Computed values

r2SCAN meta-GGA predicts that rutile GeO2 (P42/mnm) doped with Ta on 4.17% of the Ge sites (1.5×10²¹ cm⁻³) (neutral dopants in a periodic supercell, undoped r2SCAN lattice parameters, without SOC) (remark: not checked against measurements; dopant states pin the Fermi level, so the carrier count is an estimate) has a ⟨E⟩ − E_VBM of the lowest minority-spin Ta d conduction-band level of 4.60 eV, an Ed,min − EV for the lowest minority-spin Ta d level in the conduction band of 4.43 eV, a top of the lowest Ta d level in the minority-spin channel of the conduction band above the valence band maximum of 4.84 eV, an occupation of the lowest minority-spin Ta d level in the conduction band of 0.0 % and a fraction on Ta of the lowest Ta d level in the minority-spin conduction band of 58 %.